Computed values

[PBE0-D3(BJ)//ωB97X-D3(BJ)] the gas-phase dissociative ionization e⁻ + SnF4(py) → SnF3(py)⁺ + F + 2 e⁻, py: pyridine (remark: not checked against measurements): 0 K thermochemical limit for the reaction = 11.65 eV
[HSE06 on r²SCAN geometries] amorphous In-Ga-Zn oxide (In:Ga:Zn = 3:1:2), O atom (bonded to 2 In and 2 Zn; 3.75 Å from the defect) at an O vacancy holding one H (charge -1; as H on metal; the missing O was bonded to 3 In; nearest metals In at 1.5 Å, In at 2.2 Å, Ga at 2.5 Å, In at 2.7 Å and In at 3.5 Å) (remark: such values missed their lab check; a learned potential made the glass; it may ionize in a larger cell; metals trap two of the electrons, and in HSE06 such forms are almost never as stable as charge +1; includes a lasting rearrangement of the glass): nuclear quadrupole coupling constant C_Q of ¹⁷O = -0.91 MHz
[r²SCAN with semicore states] amorphous InGaZnO4 quenched at 3 K/ps, O atom (bonded to 2 In and 1 Ga at 1.83 to 2.12 Å), non-defective cell, melt-quench realization 7 (remark: such values missed their lab check; a learned potential made the glass): nuclear quadrupole coupling constant C_Q of ¹⁷O = 5.26 MHz
[ωB97M-V without VV10//ωB97X-D3(BJ)] gaseous Re(NH2), name: amidorhenium: magnitude of the dipole moment = 0.61 D
[ωB97M-V//PBE0-D3(BJ)] gas-phase reaction Zn(MeCp)2 → Zn(MeCp) + MeCp (remark: not checked against measurements): bond strength as the dissociation enthalpy at T = 298 K = 240.7 kJ mol⁻¹, ΔG_rxn at 298 K and 1 bar = 186 kJ mol⁻¹, ΔG_rxn at 500 K and 1 bar = 144 kJ mol⁻¹, ΔG_rxn at 700 K and 1 bar = 103 kJ mol⁻¹
[ωB97M-V//r²SCAN+rVV10] methyl-terminated amorphous SiO2 with residual OH (2.8 Si-CH3 and 1.4 OH per nm²), a model of SiOCH, inhibitor layer of aniline (bound by aniline → C6H6N* + H*, opening a bond of the surface), cell footprint 1.45 nm² (remark: r2SCAN+rVV10 missed its lab check on layers' densities and losses; one patch of a glass that a learned potential made; sensitive to the site; the slab may have a lower form; this layer may not form): full-layer coverage, until sites run out or further molecules gain over 0.8 eV less than the first = 4.1 molecules per nm²
[HISS] monoclinic HfO2 (P21/c), point defect Ir_Hf, total spin moment of 0 μB in the +1 charge state and 1 μB in the 0 charge state (remark: the spin is unsure; a lower electronic state was found; such barriers missed their lab check, and real ones can be far lower): Marcus barrier for electron capture in charge state +1 = 1.48 eV
[rev-vdW-DF2 with HSE06 band edges] β-Ga2O3, point defect Li_i, Δμ_i = 0 for all elements, relative to the elemental phases (remark: a lower state may be missing; not checked against measurements): formation energy (E_F = E_g/2) = -1.72 eV, favoured charge state with the Fermi energy at the middle of the band gap = 1 e
[PBE0-D3(BJ)//ωB97X-D3(BJ)] gas-phase reaction NH3 + Si(OCH3)(OSiH3)3 → Si(OH)(OSiH3)3 + CH3NH2, second reactant: a molecular model of a methoxy group; surface modeled: silica (remark: not checked against measurements): enthalpy barrier at 298 K with respect to the free reactants on the singlet potential energy surface = 282.0 kJ mol⁻¹
[RPBE] Ir (Fm-3m), pure shear stress on the (001) plane in the [100] direction (remark: the same calculation in r2SCAN missed its lab check; in r2SCAN an instability sets in before the peak): ideal shear strength τ_max (first peak of true stress vs. strain) = 24.0 GPa
[binary-encounter-Bethe (BEB) theory on Hartree-Fock orbitals with an ωB97M-V threshold] gaseous RhBr2, name: rhodium dibromide (remark: not checked against measurements; Hartree-Fock's electronic state may differ from DFT's): total electron-impact ionization cross section at 70 eV = 12.3 Å², total electron-impact ionization cross section at 100 eV = 11.7 Å², total electron-impact ionization cross section at 200 eV = 9.08 Å², total electron-impact ionization cross section at 500 eV = 5.28 Å², total electron-impact ionization cross section at 1000 eV = 3.19 Å²
[DD-RSH-CAM] 3R-MoS2 (R3m), B on Mo's site (remark: this method missed its lab check on levels): zero-phonon line energy E_ZPL for capture of an electron by the defect with charge 0 = 1.10 eV, lattice relaxation energy for electron capture by the 0 charge state = 0.08 eV, free-to-bound emission peak (radiative electron capture, initial q = 0) = 1.02 eV, spectral width of the emission at room temperature (e⁻ capture, initial q = 0) = 0.15 eV